First-principles data

Q: What does HSE06 (partly with r²SCAN force constants) + T-matrix and Boltzmann transport give for a vanadium substitutional on Zn in ZnO (1×10²⁰ cm⁻³ of defects in the +3 charge state, neglecting phonon-carrier scattering) (remark: the same calculation in r2SCAN missed its lab check on dopants that give free carriers)?
A: The mean phonon-defect scattering rate from the mass change alone (1.5 THz) is 0.040 ns⁻¹, the mean phonon-defect scattering rate from the mass change alone (2 THz) is 0.13 ns⁻¹, the mean phonon-defect scattering rate from the mass change alone (3 THz) is 1.5 ns⁻¹ and the mean phonon-defect scattering rate from the mass change alone (4 THz) is 4.0 ns⁻¹.

Q: What does B2GP-PLYP-D3(BJ)//ωB97X-D3(BJ) give for cleavage of the CoCl(CO)–CO bond in gas-phase CoCl(CO)2 (remark: not checked against measurements)?
A: The bond dissociation energy at 0 K is 0.89 eV.

Task: estimate the r²SCAN result for interstitial H near the interface of amorphous HfO2 on amorphous InGa3Zn2O8 (6.0 Å into the amorphous HfO2 from interface 2, bonded to 1 O at charge +1, bonded to 2 Hf at charge -1, Fermi level at the VBM of amorphous InGa3Zn2O8, against H2 molecules) (remark: one site in one model; not checked against measurements).
Answer: formation energy (charge 0) 2.17 eV and formation energy (charge -1) 3.10 eV

Task: estimate the r²SCAN with semicore states result for a Zn atom (bonded to 6 O at 2.05 to 2.33 Å) in a-In–Ga–Zn–O with cation ratio In:Ga:Zn = 4:1:1 (pristine structure from quench run 1) (remark: such values missed their lab check; a learned potential made the glass).
Answer: quadrupole coupling C_Q of ⁶⁷Zn 11.4 MHz

Task: estimate the LDA result for defective BaTiO3 in the perovskite structure with 2 H_int and 1 barium vacancy per 8-formula-unit cell (most favorable arrangement found, cell and ions relaxed, space group P1, pseudo-cubic axes with a ≤ b ≤ c, monodomain fixed-strain response at 0 K) (remark: the same calculation in r2SCAN+rVV10 missed its lab check; the cell is polar, so this may be a frozen ferroelectric's response).
Answer: mean static permittivity 56.6, static permittivity along a 95.7, static permittivity along b 39.2 and static permittivity along c 35.0

Q: What does rev-vdW-DF2 give for cleavage of fluorine from surface-bound SiH2F2, with SiH2F and F both staying adsorbed, on C54-TiSi2(111) terminated by silicon (remark: this method missed its lab check)?
A: The activation barrier from the adsorbed reactant is 0.77 eV and the energy of the transition state relative to the gas-phase reactant is 0.37 eV.

Task: estimate the PBEsol result for polar orthorhombic (Pca21) HfO2 with Ce on 6.25% of the cation sites, with the dopants filling adjacent cation planes in turn, normal to the polar phase's c axis (stress-free, Hf30Ce2O64 cell, uniform polarization reversal through the tetragonal structure) (remark: not checked against measurements).
Answer: switching barrier 62.3 meV per formula unit, energy of the reversed state relative to the start, with the dopants left in place 0.0 meV per formula unit and spontaneous polarization (half the charge switched along c) 51.7 μC/cm²

Q: What does rev-vdW-DF2 give for EtNH2 adsorbed on bare NiSi(010), in the setting Pnma, whose b is the shortest axis (adsorbed as the whole molecule, 0.89 per square nanometre) (remark: not checked against measurements; the thin slab distorts; the surface is metastable, as it has a lower form)?
A: The adsorption energy (negative if bound) is -1.50 eV.

Q: What does scalar-relativistic CCSD(T) give for an isolated system of one neutral gallium atom and one neutral barium atom (lowest state found, head-on (180° c.m. scattering), c.m. energies) (remark: not checked against measurements)?
A: The distance of closest approach (at 1000 eV) is 0.660 Å and the distance of closest approach (at 3000 eV) is 0.4677 Å.

Q: What does HSE06 on r²SCAN geometries give for an In atom (bonded to 6 O; 3.35 Å from the defect) at interstitial H (charge -1; as H on metal; nearest metals In at 1.9 Å, In at 1.9 Å, In at 2.5 Å, In at 2.8 Å and Zn at 3.3 Å) in a-In–Ga–Zn–O with cation ratio In:Ga:Zn = 5:1:3 (remark: such values missed their lab check, which had only other elements; a learned potential made the glass; usually not the lowest form at this charge)?
A: The quadrupole coupling C_Q of ¹¹⁵In is -190 MHz.

Q: What does r²SCAN+rVV10 give for the reaction SiHCl3(g) + H* → SiHCl2* + HCl(g) (exchange with a surface group; the two bonds swap partners) at a surface Si atom on hydrogen-covered (111) surface of silicon (simulation box cross-sectional area: 1.15 nm2) (remark: its k-points omit Γ, so the gap may be too wide)?
A: The highest occupied level of the slab (before the step, relative to vacuum) is -5.00 eV, the lowest unoccupied level of the slab (before the step, relative to vacuum) is -3.74 eV and the highest occupied level of the slab (after the step, with any gaseous product gone, relative to vacuum) is -5.26 eV.

Task: estimate the HSE06 ΔSCF on r²SCAN+rVV10 geometries result for an F atom (bonded to W, and to Al of the surface; one of 3 alike) of intact adsorbed WF6 on amorphous Al2O3 with 7.2 F per nm² (coverage 0.90 per nm²) (remark: not checked against measurements; one small patch, and a learned potential made the glass; the surface is metastable, as it has a lower form; a bond of the surface opens).
Answer: core-level F 1s binding-energy shift (relative to F bonded to W in gaseous WF6) -0.80 eV

Q: What does r²SCAN + T-matrix and Boltzmann transport give for a Mn substitutional on Ge in zincblende GeSi [F-43m] (neutral defect with 3 unpaired electrons, host modeled as ordered) (remark: this method missed its lab check; leaves out scattering by the defect's spin or reorientation; rough, as its electronic state depends on the k-points; the real, disordered material conducts heat much less well)?
A: The threshold defect concentration (lowering the lattice thermal conductivity at 300 K by 10%) is 4.8e+17 cm⁻³ and the threshold defect concentration (lowering the lattice thermal conductivity at 300 K by 50%) is 1.4e+19 cm⁻³.

Task: estimate the r²SCAN+rVV10//rev-vdW-DF2 result for Ta(CH3)3Cl2* + AlH2* -> Ta(CH3)3Cl* + AlH2Cl* on Al-terminated Al3Ta (110) (remark: this method puts whole depositions too far uphill; an adsorbed state has a lower form, perhaps behind a barrier).
Answer: reaction energy (each species adsorbed separately) -2.50 eV

Task: estimate the a collision-limit estimate on ωB97M-V//PBE0-D3(BJ) result for the gas-phase reaction Al(hfac)3 → Al(hfac)2 + hfac (hfac: hexafluoroacetylacetonato) (remark: not checked against measurements; the program warned about an electronic state).
Answer: log10 of an upper bound on the high-pressure rate constant in s⁻¹ (200 °C) -29.3, log10 of an upper bound on the high-pressure rate constant in s⁻¹ (300 °C) -20.4 and log10 of an upper bound on the high-pressure rate constant in s⁻¹ (400 °C) -14.1

Q: What does RPBE on rescaled rev-vdW-DF2 geometries give for substitutional Ge at a site 5.2 Å below the Rh(110) surface (remark: the same calculation in rev-vdW-DF2 missed its lab check on pure metals)?
A: The substitution energy (Ge taken from solid Ge, Rh returned to solid Rh) is -0.75 eV.